First-principles data

With PBEsol + transition-state theory with r²SCAN vibrations, we obtain for the Sc adatom on Al2Sc(111) (C15 phase, Al-terminated) (most stable bulk-truncated termination) (remark: the same calculation in r2SCAN missed its lab check on pure metals' adatoms) a decimal logarithm of the defect diffusivity in cm²/s at 300 °C of -17.4, a base-10 logarithm of the surface mass-transport coefficient δD in cm³ s⁻¹ at 100 °C, stoichiometric material of -39.4, a base-10 logarithm of the surface mass-transport coefficient δD in cm³ s⁻¹ at 300 °C, stoichiometric material of -28.7 and a base-10 logarithm of the surface mass-transport coefficient δD in cm³ s⁻¹ at 400 °C, stoichiometric material of -25.8.
Calculations on a single Mo adatom on Cu(111) with Mg in a quarter of its top layer with transition-state theory on PBEsol with r²SCAN+rVV10's prefactor (remark: not checked against measurements; the added element's arrangement is assumed; the prefactor is assumed, and may be tenfold off) yield a site-exchange rate per path with a top-layer atom, 25 °C of 0.00055 s⁻¹, a site-exchange rate per path with a top-layer atom, 100 °C of 0.80 s⁻¹, a site-exchange rate per path with a top-layer atom, 250 °C of 3200 s⁻¹ and a site-exchange rate per path with a top-layer atom, 400 °C of 310000 s⁻¹.